DFT results

Formula & Symmetry & Method & V/N [Å3/atom] \\
\hline
HfCo2Ga & P4/mmm & PET-OMat-S (machine-learned potential) & 14 \\
Hg2Mg4SeTe5 & P3m1 & WC & 33 \\
C4Cl3CoO4Sn & R3 & HSE06+D3 & 21 \\
Au7Ge & Fm-3m & rMS-RPBEl & 17 \\